First-principles data

rev-vdW-DF2 run on CCH2CH2CCCHCHC adsorbed on N-precovered Ir(111) with 3.9 N atoms per nm², lateral cell area: 1.03 nm² finished: shortest bond from adsorbate C to surface Ir = 2.00 Å, longest C-C bond length within the adsorbate = 1.56 Å
r2SCAN meta-GGA run on amorphous oxide of Ga and Zn in the atomic ratio 5:1, O atom (bonded to 1 Ga and 2 Zn; to 2 Ga and 2 Zn without the defect; 3.21 Å from the defect) at interstitial H (charge +1; as a hydroxyl; nearest metals Ga at 2.3 Å, Ga at 2.5 Å, Zn at 2.6 Å, Ga at 2.6 Å and Zn at 3.1 Å) (remark: not checked against measurements; a learned potential made the glass; without the cell's charged background, about 0.2 eV higher per unit of positive charge; with the core hole its sign may differ) finished: initial-state O 1s binding-energy shift (relative to its element's mean in the defect-free film) = -0.31 eV, initial-state O 1s binding-energy shift (relative to the same atom without the defect) = -0.18 eV
r2SCAN+rVV10 run on bilayer of α-In2Se3-type In2S3 (fourfold side down) on α-In2Se3-type In2S3 (fourfold side up) in AcBbA AbBcA stacking, layers pressed together at 1 GPa, registry given from bottom to top, anions as capital letters (remark: not checked against measurements; a layer's own planes slip at some shifts, so it may keep its form only by symmetry) finished: energy (enthalpy) relative to AcBbA BcCaB stacking = 148.98 meV per unit cell, interlayer spacing between the facing atomic planes = 3.582 Å
rev-vdW-DF2//r2SCAN+rVV10 run on α-cristobalite SiO2(101) terminated by 4.9 non-geminal single silanol groups per nm², reaction O-SiH2(NEt2)* + O3 → O-SiH2(NEtCHMe-OOOH)* (oxidant's insertion; following O-H* + SiH2(NEt2)2 → O-SiH2(NEt2)* + HNEt2; the grafted Si is bonded to one O of the surface), lateral cell area of 1.63 nm² (remark: not checked against measurements; other bonds change too) finished: reaction energy (from the separated reactants to the product) = -1.90 eV
PBEsol on HSE06 geometries run on BN in F-43m, C on N's site next to S on N's site, charge +1, spin 1/2, about Cs symmetry, nucleus: B with 3 N at 1.54 to 1.55 Å and 1 C at 1.70 Å, 1.7 Å from the atom with the most spin finished: isotropic ¹¹B hyperfine coupling a = 17.7 MHz, axial ¹¹B hyperfine coupling b (A∥ = a + 2b) = 10.4 MHz, quadrupole coupling eQVzz/h of ¹¹B = 0.56 MHz, net spin on the atom (in its Voronoi cell) = 0.092 electrons
r2SCAN-D4//ωB97X-D3(BJ) run on homogeneous gas-phase protolytic reaction between Al(CH3)3 and CH3SH producing Al(CH3S)(CH3)2 and CH4 finished: reaction enthalpy at 298 K = -118.0 kJ/mol
BEEF-vdW on rescaled rev-vdW-DF2 geometries run on single Sc impurity on a lattice site in the uppermost plane of the stepped (211) surface of Rh (remark: the same calculation in rev-vdW-DF2 missed its lab check on pure metals) finished: substitution energy (Sc taken from solid Sc, Rh returned to solid Rh) = -2.64 eV, segregation energy (from the like site 4.5 Å deep, negative if this site is favored) = -0.67 eV
r2SCAN molecular dynamics run on amorphous InGaZnO4 (bare surface), one impact of a neutral 25 eV Ar atom, incidence ⊥ surface, Ga 1.57 Å off the incident axis at depth 1.9 Å, O 1.76 Å off it at depth 2.2 Å, slab T = 0 K, depth from the top host atom (+ below, − above) (remark: one trajectory, not a mean; a learned potential made the glass) finished: kinetic energy of the slab (at 1.2 fs) = 0.00 eV, kinetic energy of the slab (at 7.1 fs) = 0.00 eV, kinetic energy of the slab (at 13 fs) = 0.00 eV, kinetic energy of the slab (at 19 fs) = 0.02 eV, kinetic energy of the slab (at 25.1 fs) = 0.14 eV, kinetic energy of the slab (at 30.3 fs) = 0.82 eV
r2SCAN+rVV10 run on H-terminated Ge(100)-(2×1) (one H per dimer atom), etch step (*Ge)2(*GeH)Ge• + CF3I(g) → (*Ge)2(*GeH)GeI + CF3(g) (the dangling bond taking I from CF3I), 1.28 nm² slab model finished: change in the cell's outward dipole (after the step, with any gaseous product gone, from the surface before the step) = -0.17 e Å
GGA-PBEsol run on Si0.5Ge0.5(100)-(2×1), with one H on each dimer atom, band of the Ge-H stretch of GeH bonded to Ge and two Si (one mode per cell) at the reacting site before the step Si-H* + Hf(NEtMe)4 → Si-Hf(NEtMe)3* + HNEtMe, 1.2 nm² cell (remark: one random arrangement of the alloy) finished: mean length of the stretching bonds = 1.547 Å
PBEsol on r2SCAN geometries run on Mo3Al in Pm-3n, neutral Mo vacancy, rich limits set by the pure elements or spontaneous vacancies, ignoring other compounds (remark: not checked against measurements) finished: formation energy (Mo-rich) = 3.35 eV, formation energy (Al-rich) = 3.03 eV
DFT-LDA run on MgO in the rock-salt structure with Zn occupying 4 of the 16 Mg sites in the cell, one quasi-random cell, stress-free, space group Fmm2, pseudocubic axes a ≤ b ≤ c (remark: the same calculation in PBEsol on the r2SCAN+rVV10 structure missed its lab check) finished: optical permittivity along a = 3.51, optical permittivity along b = 3.51, optical permittivity along c = 3.55
HSE06 on r2SCAN geometries run on amorphous oxide of Ga and Zn in the atomic ratio 1:2, Zn atom (bonded to 4 O; 3.47 Å from the defect) at an O vacancy holding one H (charge -1; as H on metal; the missing O was bonded to 1 Ga and 2 Zn; nearest metals Zn at 1.4 Å, Ga at 1.6 Å, Zn at 2.3 Å, Zn at 3.2 Å and Zn at 3.3 Å) (remark: such values missed their lab check; a learned potential made the glass; metals trap two of the electrons, and in HSE06 such forms are almost never as stable as charge +1) finished: quadrupole coupling C_Q of ⁶⁷Zn = -19.2 MHz
r2SCAN+rVV10 run on wurtzite GaN with In on 8.33% of the cation sites, (0001) film at 0% biaxial strain, one quasi-random Ga44In4N48 cell finished: mean in-plane stress (positive if tensile) = -0.1 GPa
r2SCAN meta-GGA run on gallium(III) arsenide, S–vacancy complex (S_As–V_Ga), ground-state structure at each charge state q (remark: the spin is unsure) finished: transition level above valence band (0/-1) = 0.14 eV, pressure coefficient of the transition level's height above the valence band (0/-1) = -9 meV/GPa, pressure coefficient of the transition level's depth below the conduction band (0/-1) = 120 meV/GPa
HSE06 ΔSCF on r2SCAN geometries run on hafnium zirconate in No. 7, Y–H complex (Y_Hf–H_i), polar orthorhombic phase, Hf and Zr in alternate (001) planes, charge 0, atom: O with 1 Zr at 2.06 Å, 1 Hf at 2.09 Å and 1 Y at 2.15 Å, 2.1 Å from the defect (remark: such values missed their lab check) finished: core-level O 1s binding-energy shift (relative to the same site in the perfect crystal) = -0.25 eV, core-level O 1s binding-energy shift (relative to the mean over O's sites in the perfect crystal) = -0.49 eV
optB88-vdW//rev-vdW-DF2 run on Al(CH3)3Cl* + CoCl* → Al(CH3)2Cl* + Co(CH3)Cl* on Co(0001) (remark: the same calculation in rev-vdW-DF2 missed its lab check; a bond is so stretched that an adsorbate may be little more than its pieces; the barrier may be far too high, as the path may not begin at the reactant's lowest pose; only an estimate, as no saddle converged; a reactant or product has no intact minimum) finished: activation barrier from the separately adsorbed reactants = 0.51 eV
r2SCAN meta-GGA run on amorphous oxide of In and Ga in the atomic ratio 1:2, O atom (bonded to 3 Ga at 1.88 to 1.92 Å), pristine structure from quench run 4 (remark: such values missed their lab check; a learned potential made the glass) finished: quadrupole coupling C_Q of ¹⁷O = 5.02 MHz, field-gradient asymmetry η = 0.34
HSE06 hybrid DFT run on gallium(III) phosphide, Os-for-Ga substitution, spin state with total moment 0 μB for defect charge +1 and 1 μB for defect charge 0 (remark: from an extrapolated curve; such barriers missed their lab check, and real ones can be far lower) finished: classical capture barrier from the configuration-coordinate curves (electron capture at charge +1) = 1.50 eV
transition-state theory on RPBE with r2SCAN+rVV10's prefactor run on single Sb adatom at a close-packed step of Cu(100) (remark: the same calculation in r2SCAN+rVV10 missed its lab check on barriers) finished: rate per path of hopping along the step's foot (25 °C) = 6.6e+07 s⁻¹, rate per path of hopping along the step's foot (100 °C) = 5.4e+08 s⁻¹, rate per path of hopping along the step's foot (250 °C) = 5.8e+09 s⁻¹, rate per path of hopping along the step's foot (400 °C) = 2.2e+10 s⁻¹
detailed balance with unit sticking on rev-vdW-DF2 run on Al(acac)Cl2 adsorbed on Al/Cu-terminated θ-CuAl2(101), acac: acetylacetonate (remark: this method missed its lab check on binding energies; some starts fell apart, so it may be short-lived) finished: log10 of the desorption rate constant in s⁻¹ (200 °C) = 8.0, log10 of the desorption rate constant in s⁻¹ (300 °C) = 10.0, log10 of the desorption rate constant in s⁻¹ (400 °C) = 11.4
rev-vdW-DF2 run on the reaction MoCp(CO)2(NO)* → Mo(CO)2(NO)* + (Cp)* on Mo(110) precovered with 11.4 O per nm², 1.75 nm² cell (remark: this method missed its lab check on clean surfaces' barriers; the layer rearranges into a higher form than its reference, and a lower one may exist; the layer has a lower arrangement that the search missed) finished: activation barrier from the adsorbed reactant = 3.38 eV
r2SCAN on r2SCAN+rVV10 geometries run on bare TiSi2 (001) substrate (C54 phase), C atom (bonded to O and S, and to Si and Ti of the surface) of intact adsorbed COS, adsorbate coverage of 0.64 per nm² (remark: the thin slab distorts; the surface is metastable, as it has a lower form; partly dissociated, with a bond stretched by over 18%) finished: Bader charge of C (ground state) = -0.26 e, Bader charge of C (with the core hole, counting its charge) = -0.81 e, adsorbate's gain of Bader electrons with the core hole (which overstates the charge transfer) = 0.90
r2SCAN+rVV10 on r2SCAN geometries run on H/Si(100) at a coverage of 3.4 nm⁻² (substrate initially bare with p(2×2) buckled dimers), recoil ejection of H from the surface, primary knock-on atom H in the topmost position, 1 H–Si bond to the slab, directed along the normal toward vacuum, 1.18 nm² cell, 0 K (remark: the same calculation in r2SCAN missed its lab check on differences between elements' cohesive energies) finished: frozen-atom removal energy (to take neutral H far away with every atom frozen) = 3.51 eV
ωB97M-V//ωB97X-D3(BJ) run on reaction CrO2Cl2(g) + SiH2Cl2(g) → CrO2(SiHCl2)Cl(g) + HCl(g) (remark: not checked against measurements; a species has a lower, rearranged form) finished: reaction enthalpy at 298 K = 23.9 kJ/mol, Gibbs energy of reaction at 100 °C and 1 bar = 27.4 kJ/mol, Gibbs energy of reaction at 200 °C and 1 bar = 29.2 kJ/mol, Gibbs energy of reaction at 300 °C and 1 bar = 30.9 kJ/mol, Gibbs energy of reaction at 400 °C and 1 bar = 32.8 kJ/mol
RPBE on rescaled r2SCAN geometries run on an extra Br atom in amorphous TaN, in one cell, at the highest saddle of the easiest endless path, with nearby atoms Ta 2.48, N 2.55, Ta 2.56, Ta 2.68, Ta 2.77, Ta 2.79, Ta 2.79, Ta 3.07 Å away, without zero-point energy (remark: not checked against measurements; a cell of the glass isn't fully settled; the settled glass's own saddles weren't calculated, which makes the barrier unsure; for H in metallic glasses such barriers are mostly above the measured ones; a learned potential made the glass) finished: activation energy of permeation (per atom, from Br2 gas) = 5.31 eV
HSE06 on r2SCAN geometries run on Mg-doped Si3Ge (P-4m2, 6.25% of Ge sites substituted, 7.5×10²⁰ cm⁻³), ordered alloy supercell, periodic charge-neutral doping, pristine r2SCAN lattice constants, SOC not included (remark: not checked against measurements; its carriers are neither clearly free nor bound; the valence band edge is ill-defined) finished: calculated mean energy of the majority-spin impurity band in the gap (above the valence band edge) = 0.12 eV, calculated bottom of the majority-spin impurity band in the gap (above the valence band edge) = -0.06 eV, calculated top of the majority-spin impurity band in the gap (above the valence band edge) = 0.27 eV, filling of the majority-spin impurity band in the gap = 52 %, share on Mg of the majority-spin impurity band in the gap = 4 %, share on Mg's neighbors of the majority-spin impurity band in the gap = 25 %
B2GP-PLYP-D3(BJ)//ωB97X-D3(BJ) run on gas-phase dissociative ionization e⁻ + TiH(vinyl)3 → Ti(vinyl)3 + H⁺ + 2 e⁻ (remark: not checked against measurements) finished: thermochemical threshold energy at 0 K = 16.18 eV
ωB97M-V//ωB97X-D3(BJ) run on metathesis reaction RuF5 + AlI3 → RuF4I + AlFI2 in the gas phase (remark: not checked against measurements) finished: reaction enthalpy at 298 K = -148.7 kJ/mol, Gibbs energy of reaction at 100 °C and 1 bar = -153.3 kJ/mol, Gibbs energy of reaction at 200 °C and 1 bar = -154.8 kJ/mol, Gibbs energy of reaction at 300 °C and 1 bar = -156.4 kJ/mol, Gibbs energy of reaction at 400 °C and 1 bar = -158.1 kJ/mol
LAK on r2SCAN geometries run on amorphous oxide of Ga and Zn in the atomic ratio 1:5, O atom (bonded to 1 Ga and 3 Zn; 3.51 Å from the defect) at interstitial H (charge +1; as a hydroxyl; nearest metals Ga at 2.4 Å, Zn at 2.4 Å, Zn at 2.5 Å, Ga at 2.6 Å and Zn at 2.7 Å) (remark: such values missed their lab check; a learned potential made the glass) finished: quadrupole coupling C_Q of ¹⁷O = -2.06 MHz
HSE06 hybrid DFT run on InAlP2 in No. 115, W-for-Al substitution finished: distance from the W atom to its nearest neighbour, P (charge +2) = 2.34 Å, displacement of the W atom from the lattice site (charge +2) = 0.01 Å, distance from the W atom to its nearest neighbour, P (charge +1) = 2.37 Å, displacement of the W atom from the lattice site (charge +1) = 0.00 Å, distance from the W atom to its nearest neighbour, P (charge 0) = 2.37 Å, displacement of the W atom from the lattice site (charge 0) = 0.01 Å
rev-vdW-DF2 run on solid Fe2(C4H8Se2)(CO)6 (C4H8Se2 has SMILES CC(C[Se-])C[Se-]), molecular crystal, space group Pnma, 4 formula units per primitive cell finished: density = 2.202 g/cm³, shortest lattice constant = 8.758 Å, middle lattice constant = 9.891 Å, longest lattice constant = 17.193 Å, lowest optical phonon wavenumber at Γ = 10 cm-1